First-principles data

- ZrMoSe4 [C2/m]: optB86b-vdW net moment 0.14 μB/atom
- CdZn2O3 [P63mc]: LDA (remark: doubtful: it includes the strain energy of another functional's geometry) energy of formation -1.55 eV/atom